{"compound": "surface reaction Mo(CH2CHCH2)4(ads) → Mo(CH2CHCH2)3(ads) + CH2CHCH2(ads) on NH-covered Mo(110) (9.1 NH per nm²)", "system": "slab cell with a surface area of 1.75 nm²", "method": "r2SCAN+rVV10//rev-vdW-DF2", "remark": "the same calculation in rev-vdW-DF2 missed its lab check on clean surfaces' barriers; the layer has a lower arrangement that the search missed; any barrier to entering the layer is left out", "energy of the transition state relative to the gas-phase reactant [eV]": -1.41}